Calculations on BaAu [Pnma] with r²SCAN yield a formation energy of -0.79 eV/atom. Calculations on Sr2Pt2Al [Fdd2] with r²SCAN yield a formation energy of -0.95 eV/atom. With r²SCAN, we obtain for YbNiGe [Pnma] a formation energy of -0.70 eV/atom. Calculations on cubic Ca₂Rh₂O₇ [#227] with r²SCAN yield a formation energy of -1.70 eV/atom. With r²SCAN, we obtain for monoclinic AsP₃O₉ [#9] a formation energy of -1.99 eV/atom. With r²SCAN, we obtain for MgHfPd2Ga2 [P-3m1] a formation energy of -0.62 eV/atom. Calculations on triclinic Cu₂MnPaO₆ [#1] with r2SCAN+U yield a formation energy of -2.10 eV/atom. Calculations on monoclinic La₈RuPd₂C [#10] with r²SCAN yield a formation energy of -0.35 eV/atom. Calculations on tetragonal La₄ZrAs₅ [#79] with r2SCAN+rVV10 yield a formation energy of -1.68 eV/atom. Calculations on monoclinic TlPH₂Se₂ [#12] with r2SCAN+rVV10 yield a formation energy of -0.20 eV/atom. With r²SCAN, we obtain for trigonal TlCuTcF₆ [#149] a formation energy of -2.06 eV/atom. Calculations on C17H15N7O [P-1] with r2SCAN+rVV10 yield a formation energy of -0.01 eV/atom. Calculations on tetragonal Fe₄Pt₅Al [#123] with r²SCAN yield a formation energy of -0.48 eV/atom. Calculations on monoclinic Ba₃Ag₃In₈ [#12] with r²SCAN yield a formation energy of -0.40 eV/atom. With r²SCAN, we obtain for MgHf3Fe8 [R3m] a formation energy of -0.15 eV/atom. Calculations on tetragonal Ti₅In₂Sb [#139] with r²SCAN yield a formation energy of -0.35 eV/atom. With r2SCAN+U, we obtain for monoclinic BaCuPdF₆ [#5] a formation energy of -2.47 eV/atom. With r²SCAN, we obtain for cubic HoIn₃ [#221] a formation energy of -0.52 eV/atom. Calculations on Mg3Al13 [Amm2] with r²SCAN yield a formation energy of 0.02 eV/atom. Calculations on rhombohedral K₂ZrTe₃O₁₂ [#166] with r²SCAN yield a formation energy of -1.74 eV/atom. Calculations on monoclinic CaIn₂Sn₆ [#12] with r²SCAN yield a formation energy of -0.06 eV/atom. Calculations on monoclinic CuZn(SeO₃)₂ [#14] with r²SCAN yield a formation energy of -0.95 eV/atom. Calculations on monoclinic (BIBr₂)(BI₃) [#6] with r2SCAN+rVV10 yield a formation energy of -0.22 eV/atom. Calculations on trigonal KPdCr₂O₈ [#147] with r²SCAN yield a formation energy of -1.58 eV/atom.